Simulation summary

Ru5Ni [R32] was studied in PBEsol, where its elastic constant C33 equals 630.4 GPa, its elastic constant C44 equals 134.4 GPa, its Poisson's ratio (Hill average) equals 0.283, its longitudinal speed of sound in a polycrystal equals 6.737 km/s, its transverse speed of sound in a polycrystal equals 3.706 km/s and its elastic Debye temperature equals 524.6 K. Within PBEsol, a (010) film of CaMg5Sn6 (about 14 Å thick ({110} on the underlying tetragonal axes), with Zn for the outermost Mg) is found to have a work function of 4.20 eV.